TM run on YCuO3 [No. 221] finished: average volume per atom = 11 Å3/atom
PET-OMat-S (machine-learned potential) run on Ir3P2 [P-4m2] finished: average volume per atom = 15 Å3/atom
r2SCAN+D3(BJ) run on AlPSiS [No. 156] finished: average volume per atom = 21 Å3/atom
DFT-r2SCAN run on Cs4RbKSb2 [P-6m2] finished: average volume per atom = 52 Å3/atom
MACE-MPA-0 (machine-learned potential) run on SnPb4S5 [No. 166] finished: average volume per atom = 27 Å3/atom
DFT-r2SCAN run on Zr2CrAg [No. 123] finished: average volume per atom = 19 Å3/atom
DFT-r2SCAN run on Zr2Mo3WO16 [No. 1], (001) in-plane biaxial strain of +0.5% finished: average volume per atom = 13 Å3/atom
GFN1-xTB (tight binding) run on 3R-niobium disulphide, external pressure of 4 GPa finished: average volume per atom = 15 Å3/atom